Calculated properties

aqueous-phase scission of the Si-O linkage by HF2⁻ in the Si(CH3)(OH)2-OSiH3 cluster representing an organosilicate low-κ dielectric, 3 further explicit waters, etchant at 1 mol/L, associative path by DLPNO-CCSD(T)/CBS//B3LYP-D4 plus ωB97M-V/SMD solvation (remark: this method missed its lab check) => Gibbs energy of the reactant complex relative to the separated reactants (25 °C) 15.8 kJ/mol, Gibbs energy of the first transition state relative to the separated reactants (Si-F forms and H transfer, 25 °C) 67.1 kJ/mol, Gibbs energy of the intermediate relative to the separated reactants (adduct, 25 °C) 47.0 kJ/mol, Gibbs energy of the second transition state relative to the separated reactants (Si-O breaks and H transfer, 25 °C) 54.9 kJ/mol, Gibbs energy of the product complex relative to the separated reactants (25 °C) 10.9 kJ/mol
aqueous cleavage of the Si-N bond of Si(OH)2-NH in the ring Si(OH)2NH(SiH2NH) (a cluster model of silicon nitride) by HF with H3O⁺, 3 further explicit waters, etchant at 1 mol/L, its parts already together, associative path by r2SCAN-D4/SMD//B3LYP-D4 (remark: this method missed its lab check) => Gibbs energy of the reactant complex relative to the separated reactants (25 °C) -13.5 kJ/mol, Gibbs energy of the intermediate relative to the separated reactants (adduct, 25 °C) -75.5 kJ/mol, Gibbs energy of the second transition state relative to the separated reactants (Si-N breaks, 25 °C) -73.5 kJ/mol, Gibbs energy of the product complex relative to the separated reactants (25 °C) -143.2 kJ/mol
Si-N cleavage in SiH2(NH2)-NHSiH3 (cluster model of H-rich nitride or polysilazane, etchant: HF2⁻, solvent: water), 3 further explicit waters, etchant at 1 mol/L, associative path by ωB97M-V/SMD//B3LYP-D4 (remark: this method missed its lab check) => Gibbs energy of the reactant complex relative to the separated reactants (25 °C) 25.1 kJ/mol, Gibbs energy of the first transition state relative to the separated reactants (Si-F forms, 25 °C) 36.2 kJ/mol, Gibbs energy of the first intermediate relative to the separated reactants (adduct, 25 °C) -36.7 kJ/mol, Gibbs energy of the second transition state relative to the separated reactants (Si-F forms, 25 °C) 5.0 kJ/mol, Gibbs energy of the second intermediate relative to the separated reactants (adduct, 25 °C) -14.9 kJ/mol, Gibbs energy of the third transition state relative to the separated reactants (H transfer, 25 °C) 1.5 kJ/mol
the aqueous cleavage of the Si-H bond of Si(OSiH3)2(SiH3)-H (a cluster model of silicon's native oxide) by F⁻, 3 further explicit waters, etchant at 1 mol/L, associative path by PBE0-D3(BJ)/SMD//B3LYP-D4 (remark: this method missed its lab check) => Gibbs energy of the reactant complex relative to the separated reactants (25 °C) 31.2 kJ/mol, Gibbs energy of the intermediate relative to the separated reactants (adduct, 25 °C) 29.0 kJ/mol, Gibbs energy of the second transition state relative to the separated reactants (Si-H breaks and H transfer, 25 °C) 65.1 kJ/mol, Gibbs energy of the product complex relative to the separated reactants (25 °C) -47.3 kJ/mol